Ca₅MgTe₆ [C2/m] by r2SCAN+rVV10 => ΔHf -1.76 eV per atom
AgAl₄Au₃La₂ [P4̄m2] by r2SCAN meta-GGA => ΔHf -0.74 eV per atom
CuGe₂Mg₃ [Pnma] by r2SCAN meta-GGA => ΔHf -0.18 eV per atom
Ru [P6₃/mmc] by r2SCAN meta-GGA => ΔHf 0.09 eV per atom
C₁₃H₉CdN₅S₅ [P1̄] by r2SCAN+rVV10 => ΔHf 0.05 eV per atom
InSbZr [P4/nmm] by r2SCAN+rVV10 => ΔHf -0.50 eV per atom
Se₃Y [C2] by r2SCAN+rVV10 => ΔHf -1.32 eV per atom
FeO₁₅Sr₅Ti₄ [C2/m] by r2SCAN+U => ΔHf -3.20 eV per atom